Simulation summary

clean NiSi(010) surface (indexed in Pnma with b as the shortest axis), surface Ni atom (bonded to H and 4 Si; 0.1 Å above the adsorbate-free surface's top heavy atom) beside intact adsorbed SiH3Cl, coverage 0.89 × 10¹⁴ cm⁻² by PBEsol ΔSCF on r2SCAN+rVV10 geometries (remark: its lab check passed, but had no case like this; the thin slab distorts; the surface is metastable, as it has a lower form; partly dissociated, with a bond stretched by over 18%; its calibration, in a metal, may not carry over; at best metastable, as a reacted form is lower) -> binding energy Eb of the nickel 2p3/2 level with respect to the Fermi energy after calibration to one experimental line 852.89 eV
bare NiAl(110), surface Ni atom (bonded to 6 Al and 4 Ni, and to Mo of the adsorbate; 0.3 Å below the adsorbate-free surface's top heavy atom) beside intact adsorbed MoO2Cl2, coverage 1.08 per nm² by RPBE ΔSCF on r2SCAN+rVV10 geometries (remark: its lab check passed, but had no case like this) -> binding energy Eb of the nickel 2p3/2 level with respect to the Fermi energy after calibration to one experimental line 853.40 eV, XPS chemical shift of Ni 2p3/2 from the substrate component 0.52 eV